DFT results

The neutral V_Si defect (site 2 of 3) in open-framework silicon (Si24) (36-site supercell, all Δμ = 0 relative to the elemental phases) was studied in LDA (remark: doubtful: it includes the strain energy of another functional's geometry), where its formation energy equals 4.14 eV.
Within PBEsol, a neutral O interstitial in InGa4AlN6 [Cm] (36-atom cell, from the pure elements) is found to have a formation energy of 1.24 eV.
The neutral Al_Ti defect (site 3 of 3) in Ti4Nb3Al9 [P4/mmm] (32-site supercell, all Δμ = 0 relative to the elemental phases) was studied in PBEsol, where its formation energy equals 0.57 eV.
Within SevenNet-0 (machine-learned potential), the neutral V_Rb defect in vacancy-ordered double perovskite rubidium hexachloroplatinate (36-site supercell, all Δμ = 0 relative to the elemental phases) is found to have a formation energy of 4.15 eV.
Within PET-MAD-S 1.6 (machine-learned potential), the neutral V_Cu defect (site 2 of 2) in LiCu3 [Fmmm] (biaxially strained by -0.5% in the (110) plane, supercell of 32 atoms, copper-rich) is found to have a formation energy of 1.08 eV.
Within PBEsol, the neutral O_i defect in HfNbC2 [R-3m] (28-site supercell, all Δμ = 0 relative to the elemental phases) is found to have a formation energy of 1.22 eV.
Within r2SCAN+D3(BJ)+SOC, the neutral V_Te defect in In4TeSeS2 [P3m1] (-1.5% biaxial epitaxial strain on (0001) (ordered-phase indexing), 32-atom simulation cell, elemental phases as reference) (remark: doubtful: it includes the strain energy of another functional's geometry) is found to have a formation energy of 1.33 eV.
The neutral As_i defect in In3As2Sb [I-4m2] (30-site supercell, all Δμ = 0 relative to the elemental phases) was studied in PET-OMAD-S (machine-learned potential), where its formation energy equals 2.04 eV.